HSE run on Ca₁₅RuO₁₆ (No. 229) finished: calculated energy gap = 3.70 eV
r²SCAN run on KCu₅S₃ (No. 63) finished: D_calc = 4.65 g/cm3, energy relative to competing phases = 38 meV per atom, crystal binding energy relative to isolated atoms = 3.67 eV atom⁻¹
r²SCAN run on Sr₇BeTa₃₂O₈₈ (No. 5), spin-paired calculation finished: formation energy per atom = -3.19 eV atom⁻¹
G₀W₀@r2SCAN, before the exciton run on Sr₄YBi₂AlO₁₂ (No. 2) finished: calculated G0W0 band gap without excitonic effects = 3.52 eV
r²SCAN run on Be₅TiN₄ (No. 58), neutral Vac_N, at the N-rich extreme finished: formation energy E_f = 4.94 eV
r²SCAN run on Ta₅Si₃B (No. 193) finished: formation energy per atom = -0.68 eV atom⁻¹
r²SCAN run on ZnInAl₄As₅Te (No. 26) finished: clamped-ion permittivity ε_∞ computed with the r2SCAN functional = 8.68
r2SCAN+rVV10 run on Cs₃TiF₇ (No. 127) finished: shear modulus G = 12 GPa, tensile modulus = 32 GPa